Simulation summary

Au2AsPO8 (#5), +1.2% [010] uniaxial strain
functional: PBEsol
atomic volume: 15 Å^3/atom

ordered Mg0.4Cd0.6S (#8)
functional: PBEsol
highest phonon frequency at q = 0 for the cell used in the calculation: 345.9 cm-1

BaSrCa4P4 (C2/m)
functional: PBE0
bulk elastic modulus: 43 GPa

Sc2YAl2N5 (R3m)
functional: PBEsol
atomic volume: 11 Å^3/atom